DFT results

amorphous SiO2 after drying, with 1.4 free OH/nm² and exposed, strained Si centers, C atom (bonded to 3 H and C) of intact adsorbed BuNH2, coverage 0.69 per nm² by r2SCAN ΔSCF on r2SCAN+rVV10 geometries (remark: not checked against measurements; one small patch, and a learned potential made the glass; the surface is metastable, as it has a lower form) -> core-level C 1s binding-energy shift (relative to C bonded to 3 H and C in gaseous BuNH2) -0.15 eV, initial-state part of the C 1s shift (relative to C bonded to 3 H and C in gaseous BuNH2) 0.62 eV, final-state (screening) part of the C 1s shift (relative to C bonded to 3 H and C in gaseous BuNH2) -0.77 eV